Simulation summary

At the DFT (r2SCAN) level, Mg2Zn2Ga intermetallic (space group No. 71) shows a N(E_F) of 0.24 per eV per atom. At the DFT (r2SCAN) level, ZrFe2Pd8 intermetallic (space group No. 12) shows a N(E_F) of 0.55 per eV per atom. At the DFT (r2SCAN) level, Hf2ZrPtAu2Al3 (space group Amm2) shows a N(E_F) of 0.30 per eV per atom. According to DFT (r2SCAN), MnFe4Ga (space group P-1) has a N(E_F) of 0.57 per eV per atom. At the r2SCAN+rVV10 level, the rubidium gadolinium copper selenide RbGdCuSe3 (space group No. 63) shows a N(E_F) of 0.57 per eV per atom. According to DFT (r2SCAN), Mg6RuGa2 (space group P-62m) has a N(E_F) of 0.28 per eV per atom. According to DFT (r2SCAN), Y2Rh2In3 intermetallic (space group No. 12) has a N(E_F) of 0.47 per eV per atom. According to DFT (r2SCAN), Ba13Sr3 (space group Amm2) has a N(E_F) of 0.40 per eV per atom. According to DFT (r2SCAN), the magnesium gallium germanide Mg2GaGe (space group No. 11) has a N(E_F) of 0.19 per eV per atom. At the DFT (r2SCAN) level, Ba3Co2Sn7 intermetallic (space group No. 65) shows a N(E_F) of 0.59 per eV per atom. At the DFT (r2SCAN) level, Ba2Au4In3Bi (space group P-4m2) shows a N(E_F) of 0.61 per eV per atom. According to DFT (r2SCAN), Cu4SnS4 (space group Pnma) has a N(E_F) of 0.006 per eV per atom.